Calculations on tetragonal Zn₂GeSe₄ (I-42m) (temperature: 900, bands: hse06, carriers: electrons, doping: 19) with phonons at Γ and the response to a field (r2SCAN) yield a relative permittivity εr (static, AMSET input) of 9.5 and an effective polar optical phonon energy of 26 meV.